Task: estimate the HSE06 result for interstitial Li in As2Se3 (C2/m) (remark: the carriers may be the host's own; a lower state may be missing; a further charge may be stable; this method missed its lab check).
Answer: single stable charge state of the dopant 1 e

Task: estimate the r2SCAN+rVV10 with HSE06 band edges result for B on Al's site in GaAlSb2 (P-4m2) (an ordered alloy).
Answer: single stable charge state of the dopant 0.00 e

Task: estimate the DD-RSH-CAM result for substitutional P on the As site (P_As) in AlGa7As8 (F-43m, cubic) (ordered alloy, 16e site, 1 Al + 3 Ga neighbours at a mean 2.45 Å).
Answer: single stable charge state of the dopant 0.00 e

Q: What does HSE06 give for substitutional O on the Se site (O_Se) in rhombohedral Bi2Se3 (6c Wyckoff site, 3 Bi neighbors, mean distance 2.85 Å) (remark: a lower state may be missing; this method missed its lab check)?
A: The single stable charge state of the dopant is 0.00 e.

Task: estimate the r2SCAN with HSE06 band edges result for B on Ga's site in GaAl3P4 (P-43m) (an ordered alloy).
Answer: single stable charge state of the dopant 0.00 e

Q: What does r2SCAN with HSE06 band edges give for substitutional Er on the Ga site (Er_Ga) in luzonite AlGa3As4 (chemically ordered alloy)?
A: The single stable charge state of the dopant is 0.00 e.

Task: estimate the DD-RSH-CAM result for substitutional Cr on the Pb site (Cr_Pb) in galena (PbS) (remark: a further charge may be stable; this method missed its lab check).
Answer: single stable charge state of the dopant 0.00 e

Q: What does HSE06 give for substitutional Sr on the Zn site (Sr_Zn) in Zn4SeS3 (P-43m, cubic) (chemically ordered alloy)?
A: The single stable charge state of the dopant is 0.00 e.

Q: What does HSE06 give for Mo on Sb's site in BiSbTe3 (P2/m) (an ordered alloy) (remark: this method missed its lab check)?
A: The single stable charge state of the dopant is 0.00 e.

Q: What does r2SCAN with HSE06 band edges give for Er on La's site in rhombohedral LaAlO3 (R-3c) (remark: a further charge may be stable)?
A: The single stable charge state of the dopant is 0.00 e.

Q: What does r2SCAN with HSE06 band edges give for substitutional N on the P site (N_P) in Al3InP4 (P-43m, cubic) (chemically ordered alloy)?
A: The single stable charge state of the dopant is 0.00 e.